Calculated properties

formula, space group, case, functional, computed E_g^dir [eV]
Ba2YSbO6, #148, same cell size and shape as Ba2BiSbO6, PBEsol0, 5.855